{"compound": "amorphous InGaZnO4 cooled from the melt at 270 K/ps", "system": "O atom (bonded to 1 In and 2 Ga; 2.87 Å from the defect) at interstitial H (charge -1; as H on metal; nearest metals Ga at 1.6 Å, Ga at 2.3 Å, In at 2.5 Å, Ga at 3.0 Å and Ga at 3.2 Å)", "method": "DFT (r2SCAN)", "remark": "such values missed their lab check; a learned potential made the glass; usually not the lowest form at this charge", "quadrupole coupling C_Q of ¹⁷O [MHz]": 5.81, "field-gradient asymmetry η": 0.54}
{"compound": "amorphous indium-gallium oxide (3:1 In:Ga)", "system": "O atom (bonded to 3 In; 2.65 Å from the defect) at interstitial H (charge -1; as a hydroxyl; nearest metals In at 2.6 Å, In at 2.6 Å, In at 3.2 Å, Ga at 3.2 Å and In at 3.3 Å)", "method": "LAK on r2SCAN geometries", "remark": "such values missed their lab check; a learned potential made the glass; it may ionize in a larger cell; metals trap two of the electrons, and in HSE06 such forms are almost never as stable as charge +1", "quadrupole coupling C_Q of ¹⁷O [MHz]": 2.64}
{"compound": "non-crystalline In–Ga–Zn oxide with [In]:[Ga]:[Zn] = 1:1:2", "system": "O atom (bonded to 2 In, 1 Ga and 1 Zn; 3.67 Å from the defect) at interstitial H (charge +1; as a hydroxyl; nearest metals Ga at 2.4 Å, Ga at 2.6 Å, In at 2.8 Å, Zn at 3.1 Å and In at 3.3 Å)", "method": "DFT (r2SCAN)", "remark": "such values missed their lab check; a learned potential made the glass", "quadrupole coupling C_Q of ¹⁷O [MHz]": -2.13, "field-gradient asymmetry η": 0.67}
{"compound": "amorphous indium-zinc oxide (1:1 In:Zn)", "system": "O atom (bonded to 3 In and 1 Zn at 1.95 to 2.30 Å), defect-free, quenched sample 3", "method": "LAK on r2SCAN geometries", "remark": "such values missed their lab check; a learned potential made the glass", "quadrupole coupling C_Q of ¹⁷O [MHz]": -1.76}
{"compound": "amorphous In-Ga oxide (In:Ga = 1:1)", "system": "O atom (bonded to 2 In and 1 Ga at 1.89 to 2.21 Å), defect-free, quenched sample 2", "method": "LAK on r2SCAN geometries", "remark": "such values missed their lab check; a learned potential made the glass", "quadrupole coupling C_Q of ¹⁷O [MHz]": 2.64}
{"compound": "non-crystalline In–Ga–Zn oxide with [In]:[Ga]:[Zn] = 3:1:1", "system": "O atom (bonded to 2 In, 1 Ga and 1 Zn; 2.62 Å from the defect) at interstitial H (charge +1; as a hydroxyl; nearest metals Ga at 2.5 Å, Zn at 2.6 Å, In at 2.7 Å, In at 2.9 Å and In at 3.1 Å)", "method": "DFT (r2SCAN)", "remark": "such values missed their lab check; a learned potential made the glass", "quadrupole coupling C_Q of ¹⁷O [MHz]": -2.96, "field-gradient asymmetry η": 0.65}
{"compound": "non-crystalline In–Ga–Zn oxide with [In]:[Ga]:[Zn] = 10:1:1", "system": "O atom (bonded to 4 In; 3.58 Å from the defect) at interstitial H (charge -1; as a hydroxyl; nearest metals In at 2.6 Å, In at 2.6 Å, In at 2.6 Å, In at 2.7 Å and In at 3.4 Å)", "method": "HSE06 on r2SCAN geometries", "remark": "such values missed their lab check; a learned potential made the glass; it may ionize in a larger cell; metals trap two of the electrons, and in HSE06 such forms are almost never as stable as charge +1", "quadrupole coupling C_Q of ¹⁷O [MHz]": 3.76}
{"compound": "non-crystalline In–Ga–Zn oxide with [In]:[Ga]:[Zn] = 4:2:3", "system": "O atom (bonded to 3 In and 1 Zn; 3.67 Å from the defect) at interstitial H (charge +1; as a hydroxyl; nearest metals Ga at 2.4 Å, In at 2.7 Å, Ga at 2.8 Å, In at 2.8 Å and In at 2.8 Å)", "method": "LAK on r2SCAN geometries", "remark": "such values missed their lab check; a learned potential made the glass", "quadrupole coupling C_Q of ¹⁷O [MHz]": -2.10}
{"compound": "non-crystalline In–Ga–Zn oxide with [In]:[Ga]:[Zn] = 2:1:1", "system": "O atom (bonded to 2 In, 1 Ga and 1 Zn; 3.32 Å from the defect) at an O vacancy holding one H (charge +1; as H on metal; the missing O was bonded to 1 In and 2 Ga; nearest metals Ga at 1.8 Å, In at 2.0 Å, Ga at 2.7 Å, Zn at 3.2 Å and In at 3.3 Å)", "method": "HSE06 on r2SCAN geometries", "remark": "such values missed their lab check; a learned potential made the glass", "quadrupole coupling C_Q of ¹⁷O [MHz]": -2.75}
{"compound": "amorphous In-Ga-Zn oxide (In:Ga:Zn = 4:1:1)", "system": "O atom (bonded to 2 In and 1 Zn; 3.97 Å from the defect) at interstitial H (charge -1; as a hydroxyl; nearest metals In at 2.5 Å, Zn at 2.6 Å, In at 2.7 Å, In at 2.7 Å and In at 3.0 Å)", "method": "LAK on r2SCAN geometries", "remark": "such values missed their lab check; a learned potential made the glass; it may ionize in a larger cell; metals trap two of the electrons, and in HSE06 such forms are almost never as stable as charge +1", "quadrupole coupling C_Q of ¹⁷O [MHz]": 4.62}
{"compound": "non-crystalline In–Ga–Zn oxide with [In]:[Ga]:[Zn] = 1:3:6", "system": "O atom (bonded to 2 Ga and 1 Zn at 1.82 to 2.00 Å), defect-free, quenched sample 1", "method": "HSE06 on r2SCAN geometries", "remark": "such values missed their lab check; a learned potential made the glass", "quadrupole coupling C_Q of ¹⁷O [MHz]": 5.40}
{"compound": "Ga2O3 in the amorphous phase", "system": "O atom (bonded to 3 Ga; 1.43 Å from the defect) at an O vacancy (charge +2; the missing O was bonded to 3 Ga; nearest metals Ga at 1.9 Å, Ga at 2.1 Å, Ga at 2.3 Å, Ga at 3.0 Å and Ga at 3.1 Å)", "method": "HSE06 on r2SCAN geometries", "remark": "such values missed their lab check; a learned potential made the glass; includes a lasting rearrangement of the glass", "quadrupole coupling C_Q of ¹⁷O [MHz]": 6.53}
{"compound": "amorphous gallium-zinc oxide (1:5 Ga:Zn)", "system": "O atom (bonded to 2 Ga and 1 Zn; 2.81 Å from the defect) at an O vacancy holding two H (charge 0; as two H on metals; the missing O was bonded to 4 Zn; nearest metals Zn at 1.7 Å, Zn at 1.8 Å, Zn at 2.8 Å, Zn at 2.9 Å and Zn at 3.7 Å)", "method": "DFT (r2SCAN)", "remark": "such values missed their lab check; a learned potential made the glass; the sign means little, as η is near 1", "quadrupole coupling C_Q of ¹⁷O [MHz]": -4.75, "field-gradient asymmetry η": 0.97}